Calculated properties

- CHCHCHCCH(ads) → CHCHCHC(ads) + CH(ads) on CoSi2(111) with Si termination: optB88-vdW//rev-vdW-DF2 (remark: not checked against measurements) reaction energy with each species adsorbed separately 1.55 eV
- AlCl2(ads) → AlCl(ads) + Cl(ads) on the Mo(321) surface: r²SCAN+rVV10//rev-vdW-DF2 (remark: this method puts whole depositions too far uphill) reaction energy with each species adsorbed separately -0.92 eV